Calculated properties

compound & space group & case & method & remark & result \\
\hline
hafnon (HfSiO4) & - & Si-on-Hf antisite (Si_Hf), charge +2, spin 1, about C1 symmetry, nucleus: O with 1 Si at 1.64 Å and 2 Hf at 2.15 to 2.23 Å, 4.46 Å from the atom with the most spin & PBEsol on HSE06 geometries & a lower, rearranged state exists & ¹⁷O hyperfine coupling (A_xx + A_yy + A_zz)/3 -5.66 MHz; oxygen-17 anisotropic hyperfine constant b, defined by A∥ = a + 2b -10.0 MHz; ∫(ρ↑ − ρ↓) dV over the atom's Voronoi cell 0.126 electrons \\
quartz (SiO2) & P3_221, trigonal & vacancy–S defect pair (v_O–S_O), total magnetic moment 1 μB for q = -1 and 0 μB for q = -2, metastable configuration at q = -2 & HSE & the same atoms are lower as another defect; one charge would lose its carrier to a band; such energies were too low in their lab check & vertical excitation energy from the defect level to the CBM, initial charge state -2 2.05 eV; classical (Franck-Condon) emission energy for radiative hole capture at charge -2 5.77 eV \\
monoclinic HfO2(-111) bearing 2.3 terminal and 2.3 bridging OH groups per nm², after uptake of 3.1 HCl per nm² & - & 1.31 nm² slab cell & r2SCAN+rVV10 & a rebuilt layer, which a real surface needn't reach & energy of the slab's highest occupied electronic state, with the vacuum level at zero -7.27 eV; conduction band edge position of the slab vs. vacuum -2.71 eV \\
wurtzite GaN & P63mc & Na on Ga's site, charge -2 & r²SCAN & - & avg. Bader charge (4 N sites, 2.2 Å from defect center) -1.65 e; avg. Bader charge (11 Ga sites, 3.2 Å from defect center) 1.61 e \\
gaseous W(CO)4(PH3) & - & name: tetracarbonyl(phosphine)tungsten & ωB97X-D3(BJ) & - & charge on the W atom from Hirshfeld population analysis (HPA) 0.08 e; least positive net Hirshfeld charge on one coordinated CO -0.14 e; most positive stockholder (Hirshfeld) charge on a single carbon monoxide ligand -0.04 e; phosphine ligand charge (Hirshfeld) 0.20 e \\
the gas-phase reaction Hf(CH3)2Cp2 + SiH(NH2)3 → HfH(CH3)Cp2 + Si(CH3)(NH2)3 & - & second reactant: a molecular model of a hydride on nitride; surface modeled: silicon nitride & ωB97X-D3(BJ) & - & singlet TS entropy relative to isolated reactants (T = 298 K, p = 1 bar) -215.9 J/(mol K); ΔE_ZPE (singlet TS minus separated reactants) 13.1 kJ mol⁻¹ \\
dissociation of adsorbed SiO into adsorbed O and Si on Al/Ir-terminated IrAl(110) & - & - & optB88-vdW//rev-vdW-DF2 & the same calculation in rev-vdW-DF2 missed its lab check; a pose that displaces a surface atom is lower; only an estimate, as no saddle converged & forward activation barrier from the adsorbed reactant 0.38 eV \\
interstitial H in amorphous InGaZnO4 (cooled at 3 K/ps) & - & charge +1, as a hydroxyl whose O is bonded to In at 2.14 Å, In at 2.25 Å, with the next O 1.86 Å from H & r²SCAN & a learned potential made the glass; this method's wavenumbers just missed their lab check & ν_O-H (harmonic) 3464 cm-1; O–H bond distance 0.979 angstrom; Bader charge of H 0.60 e \\